Simulation summary

formula & symmetry & system & method & mean distance to the nearest neighbour [Å] & distance between the film's outermost nuclei [Å] & shortest distance between two atoms [Å] \\
\hline
Rb4GaI5 & I4 & (110)-oriented surface, 15.9 Å thick & HSE06 & 3.451 & 14.43 & 3.123 \\
BaZnP & C2/m & (110)-oriented surface, 11.7 Å thick & r²SCAN & 2.669 & 10.60 & 2.356 \\